r²SCAN on r²SCAN+rVV10 geometries run on bare Cu(111), adsorbed product of the step SiH3* → SiH2* + H* (earlier: SiH4 dissociates at its bond to H), coverage 1.14 per nm² (remark: the product may have lower forms) finished: WF after adsorption = 4.70 eV
r²SCAN on r²SCAN+rVV10 geometries run on structurally distorted (100)-oriented cubic TaN with a bare surface, intact adsorbed Zr(NEtMe)4, coverage = 0.65/nm2 (remark: the thin slab distorts; the surface is metastable, as it has a lower form) finished: WF after adsorption = 2.42 eV